HSE06 hybrid DFT gives MgScPdIn [F-43m, No. 216] (remark: without LO-TO splitting) a highest phonon wavenumber at q = 0 (without LO–TO splitting) of 236 1/cm. r2SCAN meta-GGA predicts that BaCF [C2/m, No. 12] (ε_biax = +2.4% in the (001) plane, all other strains zero) (remark: without LO-TO splitting) has a highest phonon wavenumber at q = 0 (without LO–TO splitting) of 1894 1/cm. MACE-MPA-0 (machine-learned potential) gives Fe2Co3Ge [P-3m1, No. 164] (uniaxial ε_[0001] = -3%, ε⊥ = 0) (remark: without LO-TO splitting) a highest phonon wavenumber at q = 0 (without LO–TO splitting) of 287 1/cm. HISS predicts that TiTa4 [R-3m, No. 166] (ε_biax = -3.6% in the (0001) plane, all other strains zero) (remark: without LO-TO splitting) has a highest phonon wavenumber at q = 0 (without LO–TO splitting) of 212 1/cm. r2SCAN meta-GGA gives Rb2TlInO4 [P2/m, No. 10] (remark: without LO-TO splitting) a highest phonon wavenumber at q = 0 (without LO–TO splitting) of 465 1/cm. PBEsol+D3 predicts that cubic rubidium magnesium chloride (+0.5% (110) biaxial strain) (remark: without LO-TO splitting) has a highest phonon wavenumber at q = 0 (without LO–TO splitting) of 290 1/cm. r2SCAN meta-GGA gives BaHBrCl [Pm, No. 6] (ε_biax = +1% in the (001) plane, all other strains zero) (remark: without LO-TO splitting) a highest phonon wavenumber at q = 0 (without LO–TO splitting) of 4373 1/cm. HSE06 hybrid DFT gives Pb4Cd2Se5Te [P-3m1] (-0.75% biaxial strain in the (0001) plane) (remark: without LO-TO splitting) a highest phonon wavenumber at q = 0 (without LO–TO splitting) of 158 1/cm. DFT (PBEsol) gives SrGeS2 [R-3m, No. 166] (remark: without LO-TO splitting) a highest phonon wavenumber at q = 0 (without LO–TO splitting) of 252 1/cm. MACE-MPA-0 (machine-learned potential) gives Ta3As [Pm-3n] (on the lattice of V3As) (remark: without LO-TO splitting) a highest phonon wavenumber at q = 0 (without LO–TO splitting) of 319 1/cm. rVV10 gives YHBr2 [P63/mmc, No. 194] (+2.4% (0001) biaxial strain) (remark: without LO-TO splitting) a highest phonon wavenumber at q = 0 (without LO–TO splitting) of 985 1/cm. HSE06 hybrid DFT predicts that Ga3NAs2 [P3m1, No. 156] (remark: without LO-TO splitting) has a highest phonon wavenumber at q = 0 (without LO–TO splitting) of 590 1/cm. DFT (PBEsol) predicts that Cs2HgGeSe4 [I-4, No. 82] (remark: without LO-TO splitting) has a highest phonon wavenumber at q = 0 (without LO–TO splitting) of 261 1/cm. HSE06 hybrid DFT predicts that LaAlIn2O6 [R-3] (remark: without LO-TO splitting) has a highest phonon wavenumber at q = 0 (without LO–TO splitting) of 614 1/cm. r2SCAN meta-GGA predicts that Sn3Ge4C [P3m1, No. 156] (under 1.5 GPa pressure) (remark: without LO-TO splitting) has a highest phonon wavenumber at q = 0 (without LO–TO splitting) of 583 1/cm. r2SCAN+rVV10 predicts that CaPb2I6 [C2/m, No. 12] (remark: without LO-TO splitting) has a highest phonon wavenumber at q = 0 (without LO–TO splitting) of 188 1/cm. HSE06 hybrid DFT gives ZrCu2Ga2 [I4/mmm] (remark: without LO-TO splitting) a highest phonon wavenumber at q = 0 (without LO–TO splitting) of 290 1/cm. r2SCAN meta-GGA predicts that Ca2Os2Ge2C [C2/m, No. 12] (+1.2% [010]/[001] shear strain) (remark: without LO-TO splitting) has a highest phonon wavenumber at q = 0 (without LO–TO splitting) of 935 1/cm. r2SCAN meta-GGA gives V6Mo [R-3, No. 148] (+3% (0001) biaxial strain) (remark: without LO-TO splitting) a highest phonon wavenumber at q = 0 (without LO–TO splitting) of 249 1/cm. r2SCAN meta-GGA gives Ru3RhSn8 [P422, No. 89] (ε_biax = +2% in the (100) plane, all other strains zero) (remark: without LO-TO splitting) a highest phonon wavenumber at q = 0 (without LO–TO splitting) of 209 1/cm. r2SCAN meta-GGA predicts that LaInF6 [Fm-3m] (-1% biaxial strain in the (001) plane) (remark: without LO-TO splitting) has a highest phonon wavenumber at q = 0 (without LO–TO splitting) of 611 1/cm. EAM (force field) gives Ta3Pt [Pm-3n] (remark: without LO-TO splitting) a highest phonon wavenumber at q = 0 (without LO–TO splitting) of 213 1/cm. DFT (PBEsol) gives TiRhAu [C2/c, No. 15] (same cell size and shape as TiRhCu) (remark: without LO-TO splitting) a highest phonon wavenumber at q = 0 (without LO–TO splitting) of 302 1/cm. DFT (PBEsol) gives MgZn3Se2Te2 [P3m1, No. 156] (under 8 GPa pressure) (remark: without LO-TO splitting) a highest phonon wavenumber at q = 0 (without LO–TO splitting) of 365 1/cm.